Simulation summary

Formula, Space group, Case, Functional, Remark, Result
LuBiO₃, "Pnma, no. 62", substitutional zirconium impurity at the lutetium site, r2SCAN with HSE06 band edges, -, zero phonon line (hole capture at charge -1) 2.53 eV; relaxation energy (hole capture at charge -1) 0.76 eV; mean phonon energy (hole capture at charge -1) 44 meV; classical barrier to nonradiative capture (hole capture at charge -1) 1.01 eV; emission peak if radiative (hole capture at charge -1) 1.76 eV; emission width at 300 K (hole capture at charge -1) 0.52 eV
ZrGeTeSe₃, "Cmc2₁, no. 36", -, HSE06, -, calculated layer band gap 1.55 eV
Ag₂CdSiTe₂Se₂, "C2, no. 5", tellurium-site vacancy, DD-RSH-CAM, -, transition level above valence band (+2/0) 0.50 eV; transition level below conduction band (+2/0) 1.09 eV; transition level above valence band (0/-1) 1.01 eV; transition level below conduction band (0/-1) 0.58 eV; transition level above valence band (-1/-2) 1.38 eV; transition level below conduction band (-1/-2) 0.22 eV
Tl3BS3, P21/m, "B on S's site, site 4f at 0.25 0.59 0.18, in the growth that favours it most", r2SCAN with HSE06 band edges, -, formation energy with Fermi level in mid gap 3.72 eV
ZrO₂, -, "Laᵢ diffusion, monoclinic, triply positive", HSE06, this method missed its lab check, migration barrier (along [1 -1 0]) 2.18 eV
MgGa₂SnAs₄, "I4̄2m, no. 121", magnesium-on-gallium antisite, HSE06, -, transition level above valence band (0/-1) 0.03 eV; transition level below conduction band (0/-1) 1.14 eV
RhF₃ (101̄1), "R3̄c, no. 167", "terminated by a half layer of Rh over F, from the bulk band edges", HSE06, -, ionization potential 7.65 eV
Si, -, "Cᵢ diffusion, net charge 0", r²SCAN, -, migration barrier (in all three dimensions) 0.65 eV